Within HSE06 with spin-orbit coupling, cristobalite-like germanium diselenide (space group I-42d) is found to have a calculated energy gap of 2.3 eV. As measured, GeSe2 (amorphous) has an optical gap of 2.24 eV (298 K, approximate).